DFT results

Sc7V9O24 [P1] by r2SCAN+U+rVV10 => V/N 11.0 Å3/atom